First-principles data

Calculations on dissociation of adsorbed CH2C into CHC* and H* on Si-terminated NiSi2(111) with r2SCAN+rVV10//rev-vdW-DF2 (remark: the same calculation in rev-vdW-DF2 missed its lab check) yield a barrier height from the adsorbed reactant to the transition state of 1.44 eV.
With RPBE at r2SCAN's lattice, we obtain for P on the N site (P(N)) in wurtzite GaN in P6_3mc, #186 (charge state 0, C_3v symmetry) a mean separation of the defect's phosphorus atom from 4 neighbouring gallium atoms of 2.201 Å.
Calculations on F at a vacancy trap on the Al sublattice of OsAl in Pm-3m, #221 with r²SCAN (remark: not checked against measurements; the lone vacancy reconstructs, with one Os atom moved from its own site to a site of Al) yield a log₁₀ cv for 50% F trapping at 100 °C (cv in vacancies per host atom) of -45.0, a log₁₀ cv for 50% F trapping at 400 °C (cv in vacancies per host atom) of -25.2 and a log₁₀ cv for 50% F trapping at 800 °C (cv in vacancies per host atom) of -16.0.
Calculations on the surface reaction RuO(ads) → Ru(ads) + O(ads) on Ru(10-11) with rev-vdW-DF2 (remark: this method puts whole depositions too far uphill) yield a reaction energy E_rxn, non-interacting separate adsorbates of -0.28 eV.
Calculations on slip along [0001] on the (10-10) plane of ZnS in P6_3mc, #186 (interlayer distance across the slip plane: 2.20 Å) with r²SCAN yield a Burgers vector magnitude of the slip of 6.246 Å.
Calculations on a Ga atom (neighbours O at 1.82, 1.83 and 1.86 Å; nearest metal Zn at 3.18 Å; 1.84 Å from the defect) at an O vacancy (charge +1; the missing O was bonded to 2 Ga and 1 Zn; nearest metals Ga at 1.8 Å, Ga at 2.0 Å, Zn at 2.5 Å, Zn at 3.1 Å and In at 3.3 Å) in amorphous phase of InGaZnO4 (270 K/ps quench) with r²SCAN (remark: not checked against measurements; a learned potential made the glass; this method's Ga and In couplings were 30 to 70% too small in two measured radicals; the isotropic part lacks core polarization; this form is never the stable one in HSE06) yield a ⁶⁹Ga isotropic hyperfine coupling constant of 824 MHz, a ⁶⁹Ga principal HFCC (smallest in magnitude) of 782 MHz, a principal ⁶⁹Ga HFCC (middle in magnitude) of 783 MHz and a gallium-69 principal hyperfine parameter A of largest magnitude of 907 MHz.
Calculations on an Al atom (bonded to 6 O at 1.79 to 2.18 Å; 0.8 Å into the amorphous Al2O3 from the interface) in a stack of HfO2 (orthorhombic, (100) orientation) on Al2O3 (amorphous) with r2SCAN ΔSCF on HSE06 geometries (remark: atoms' shifts narrowly missed their lab check; one small model of the interface; the frozen core made Al's shifts 12% off in test molecules) yield an Al 2p BE shift (reference: mean peak position inside the amorphous Al2O3 film) of -0.59 eV.
Calculations on Mn at the Σ11 (113)[1-10] symmetric tilt grain boundary in fcc Cu (substituting for Cu, 1.18 solute atoms per nm²) with r²SCAN yield a nearest-neighbor Mn-Cu distance (shortest) of 2.57 Å, a Q_Bader of solute Mn of 0.73 e, a solute-induced expansion normal to the boundary (relative to the clean boundary) of 0.04 Å and a local magnetic moment on the Mn solute of 3.98 μ_B.
With GGA-PBEsol, we obtain for wurtzite AlN co-doped with Mg (8.33% of cation sites) and Zr (8.33% of cation sites) ((0001)-oriented film at -1% biaxial strain, single Al40Mg4Zr4N48 special quasirandom structure) (remark: not checked against measurements) a vL along c at constant D of 9.73 km/s.
With rev-vdW-DF2, we obtain for the sublimation Hf2(C6H18N4Si)2(NMe2)4(s) → Hf2(C6H18N4Si)2(NMe2)4(g) (C6H18N4Si has SMILES CN(C)[Si]([N-2])(N(C)C)N(C)C) (2 formula units per primitive cell of the P21/c molecular crystal) (remark: this method missed its lab check on differences between like compounds; probably too high, as the crystal has no thermal expansion or disorder) a ΔS_subl (T = 298 K, P = 1 bar) of 307 J/(mol K).
With r2SCAN ΔSCF on r2SCAN+rVV10 geometries, we obtain for a Si atom (in SiH3; bonded to 3 H, and to Co and Si of the surface) of reacted SiH3Cl (split into SiH3 (on Co and Si) and Cl (on Co and Si)) on clean Si-Co-Si trilayer-terminated CoSi2(111) (surface coverage 0.91 nm⁻²) (remark: not checked against measurements; other products may be lower) a vacuum-referenced Si 2p3/2 BE shift (adsorbate-free substrate's work function added) from the gas-phase SiH3Cl value for Si with bonds to 3 H and Cl of -2.83 eV, an initial-state part of the Si 2p3/2 shift (relative to Si bonded to 3 H and Cl in gaseous SiH3Cl, after adding the adsorbate-free surface's work function) of 0.50 eV and a final-state (screening) part of the Si 2p3/2 shift (relative to Si bonded to 3 H and Cl in gaseous SiH3Cl, after adding the adsorbate-free surface's work function) of -3.33 eV.
With HSE06 (partly with r2SCAN force constants) + T-matrix and Boltzmann transport, we obtain for As on the O site (As(O)) in rock-salt MgO (defect charge +1, spin moment 2 μB, concentration 1·10²⁰ cm⁻³, neglecting scattering by free electrons and holes) (remark: the same calculation in r2SCAN missed its lab check on dopants that give free carriers; the defect's scattering is probably a little low; leaves out scattering by the defect's spin or reorientation) an average phonon-defect scattering rate at 2 THz of 2.1 ns⁻¹, an average phonon-defect scattering rate at 3 THz of 16 ns⁻¹, an average phonon-defect scattering rate at 4 THz of 160 ns⁻¹, an average phonon-defect scattering rate at 6 THz of 230 ns⁻¹, an average phonon-defect scattering rate at 8 THz of 210 ns⁻¹ and an average phonon-defect scattering rate at 12 THz of 270 ns⁻¹.
Calculations on the reaction Cl* + H* → HCl(g) (recombinative desorption) at neighbouring atoms of two dimers in one row (Si-Cl and Si-H) on otherwise H-saturated Si(001)-2×1 with in-plane strain ε∥ = +3.0% (in-plane supercell area 2.51 nm²) with r2SCAN+rVV10 yield a R(Cl-H) in the transition-state geometry, new bond of 1.36 Å, a d(Si–H) at the TS (bond cleaved) of 2.19 Å, a d(Si–Cl) at the TS (bond cleaved) of 3.35 Å and a lower bound on the TS imaginary frequency of 127 1/cm.
Calculations on Ir substituting for Al at the Σ5 (310)[001] symmetric tilt grain boundary in IrAl with the CsCl structure (Γ = 1/0.85 nm⁻² (antisite atoms)) with RPBE (remark: not checked against measurements) yield a Rice-Wang Δ(2γ_int) per antisite atom, negative if embrittling, with the antisite atom at its most stable site on either fracture surface of 0.95 eV.
Calculations on an In atom (bonded to 6 O; 2.86 Å from the defect) at interstitial H (charge -1; as a hydroxyl; nearest metals Ga at 2.3 Å, In at 2.6 Å, In at 2.7 Å, Ga at 2.7 Å and In at 2.9 Å) in amorphous In-Ga-Zn-O (In:Ga:Zn = 2:2:1) with r²SCAN (remark: not checked against measurements; a learned potential made the glass; the structure isn't a minimum in HSE06; metals trap two of the electrons, and in HSE06 such forms are almost never as stable as charge +1; without the cell's charged background, about 0.2 eV higher per unit of positive charge; with the core hole its sign may differ) yield an initial-state ΔBE(In 1s) vs. the In mean in the defect-free film of 0.19 eV and an initial-state ΔBE(In 1s) vs. the same atom without the defect of 0.05 eV.
Calculations on gaseous MoCl(NMe2) (name: chloro(dimethylamido)molybdenum) with ωB97M-V//ωB97X-D3(BJ) (remark: a ground state's spin is unsure) yield a change in anion energy upon geometry optimization from the neutral structure of -0.17 eV.
Calculations on a surface Hf atom (bonded to 6 O, and to N of the adsorbate; 1.8 Å below the adsorbate-free surface's top heavy atom) beside intact adsorbed trisilylamine on hydroxylated monoclinic HfO2(-111), with 2.3 terminal OH and 2.3 bridging OH per nm² (coverage 0.76 per nm²) with PBEsol ΔSCF on r2SCAN+rVV10 geometries (remark: its lab check passed, but had no case like this; less sure for a transition metal in a compound) yield a Hf 4f7/2 BE shift from the substrate signal of 0.01 eV.
Calculations on a slab model of the orthorhombic Pca21 Hf0.5Zr0.5O2 (110) surface (free-standing, 4 cation layers) (bare faces, alternately stacked Hf and Zr planes, polar direction parallel to c) with r2SCAN+rVV10 (remark: not checked against measurements) yield an effective CN in cation plane 1, numbered from the surface inward and averaged over both faces of 5.3 and an effective CN in cation plane 2, numbered from the surface inward and averaged over both faces of 6.6.
With HISS, we obtain for normal In-O bond near the interface of a-Al2O3 on a-In3GaZn2O8 (1.7 Å into the amorphous In3GaZn2O8 from interface 1, total charge 0, reaction: In-O + H2 → In-H + H-O) (remark: one path at one site in one model; not checked against measurements) an initial-state energy, EIS, with the lone neutral site and H2 in the gas phase as the energy zero of 0.98 eV, an ETS relative to neutral site + H2(g) of 1.51 eV and an energy of the final state with respect to the neutral site plus free H2 of 1.39 eV.
Calculations on N on O's site in amorphous In-Ga-Zn oxide (In:Ga:Zn = 1:3:2) (at an O site originally bonded to Ga at 1.79 Å, Zn at 1.94 Å, Zn at 2.10 Å, In at 2.41 Å) with HSE06 (relaxed in HSE06) (remark: a learned potential made the glass; not checked against measurements, and a related check on crystals missed; the RPA puts such levels lower in energy; one site in one model; includes a lasting rearrangement of the glass) yield a trap depth Ec − Et (1+/1−) of 0.95 eV.
With HSE, we obtain for P on the O site (P(O)) in cubic In2O3 (most stable geometry for each charge state) (remark: not checked against measurements) a P_min (q = +1, EF at VBM), lowest principal value of the elastic dipole tensor Pij (P > 0 for expansion) of 8.7 eV, a second-largest principal value of the elastic dipole tensor Pij at q = +1 with the Fermi level at the valence band edge (positive sign for expansion) of 15.1 eV and a largest principal value of the elastic dipole tensor in charge state +1 with the Fermi level at the VBM (positive for lattice expansion) of 28.0 eV.
With r2SCAN-D4/SMD//B3LYP-D4 with no outer waters and a literature proton hydration energy, we obtain for the aqueous half-reaction [Ni(OH)3(H2O)3] + e⁻ ⇌ [Ni(OH)3(H2O)3]⁻ (remark: the same calculation in ωB97M-V/SMD missed its lab check; the method's mean absolute error on like measurements is 0.26 V) a standard half-cell reduction potential versus SHE of 0.14 V.
With optB88-vdW//rev-vdW-DF2, we obtain for the reaction SiH2I2* → SiH2I* + I* on Co/Si-terminated CoSi(100) (remark: not checked against measurements; an adsorbate has partly split) a reaction energy E_rxn, non-interacting separate adsorbates of -0.39 eV.
With HSE06 (partly with r2SCAN force constants) + T-matrix and Boltzmann transport, we obtain for La on Al's site in alpha-Al2O3 in R-3c (neutral, La relaxed off the site, 1e20 defects/cm³, averaged over directions) (remark: the same calculation in r2SCAN missed its lab check; may not be converged in the phonon mesh) a phonon thermal conductivity at 300 K with the defect's mass mismatch but unchanged force constants of 27.9 W/(m·K) and a lattice thermal conductivity at 300 K with defect scattering from force-constant changes only of 30.6 W/(m·K).